r²SCAN+rVV10 gives orthorhombic tantalum nickel selenide (TaNiSe5) (Cmcm, orthorhombic) (remark: metallic, and in good metals electrons carry most of the heat) a B/G ratio of 2.17, a vl of 3.11 km/s, a S-wave velocity VS of 1.66 km/s, an average sound speed v_avg of 1.86 km/s, a characteristic Debye temperature Θ of 199 K and a κ_min of 0.46 W/(m·K).
r²SCAN+rVV10 shifted to the HSE06 gap predicts that CsLiCeBr6 (P-31c) has a refractive index perpendicular to the c axis at 589 nm of 1.93 and a RI at 589 nm (along c) of 1.88.
r²SCAN gives MnIrPdAl (I-4m2) (remark: metallic, and in good metals electrons carry most of the heat) a B/G ratio of 2.41, a vl of 5.20 km/s, a S-wave velocity VS of 2.69 km/s, an average sound speed v_avg of 3.01 km/s, a characteristic Debye temperature Θ of 371 K and a κ_min of 1.0 W/(m·K).
r²SCAN gives cubic ScHfCoCu intermetallic (F-43m, cubic) a volume-normalized absorption cross section of a small nanosphere in water (400–700 nm) of 19 μm²/μm³ and a volume-normalized absorption cross section of a small nanosphere in water (700–1350 nm) of 8.1 μm²/μm³.
r²SCAN gives orthorhombic TiV2Ga intermetallic (Cmcm, orthorhombic) an average net Bader charge per Ti atom of 1.19 e, an average net Bader charge per V atom of 0.18 e and an average net Bader charge per Ga atom of -1.55 e.
r²SCAN+U predicts that monoclinic Mn2Zn3Si4O14 (C2/c, monoclinic) has a me* (8° from [001]) of 6.2 m_0, an electron effective mass at 8° from the normal to the bc plane of 7.0 m_0 and an electron effective mass me* along the b direction of 13 m_0.
In experiments on FeCo (Pm-3m), the saturation moment per atom is 2.5 μB (0 K). r²SCAN gives tetragonal FeCo intermetallic (P4mm, tetragonal) a magnetic moment of 2.37 μB/atom.
r²SCAN+U predicts that tetragonal strontium manganese oxide (Sr5Mn5O13) (P4/m, tetragonal) has an average net Bader charge per Sr atom of 1.61 e, an average net Bader charge per Mn atom of 1.79 e and an average net Bader charge per O atom of -1.30 e.
r²SCAN+rVV10 gives tetragonal sodium gallium thorium chloride (NaGaThCl6) (P4_2nm, tetragonal) a NN Th–Cl separation of 2.69 angstrom, a NN Na–Cl separation of 2.79 angstrom and a NN Ga–Cl separation of 2.89 angstrom.
r²SCAN predicts that tetragonal TiFe6Al intermetallic (P4/mmm, tetragonal) has an atomic volume of 12.4 Å³/atom.
r²SCAN gives Li2PtS2 (Immm) a computed lowest direct energy gap with spin–orbit effects of 1.51 eV.
r²SCAN gives tetragonal LaY2Ga intermetallic (P4/mmm, tetragonal) an imaginary part of the dielectric constant due to interband transitions at 0.5 eV of 27, an imaginary part of the dielectric constant due to interband transitions at 0.75 eV of 32, an imaginary part of the dielectric constant due to interband transitions at 1 eV of 37, an imaginary part of the dielectric constant due to interband transitions at 1.25 eV of 28, an imaginary part of the dielectric constant due to interband transitions at 1.5 eV of 30 and an imaginary part of the dielectric constant due to interband transitions at 2 eV of 19.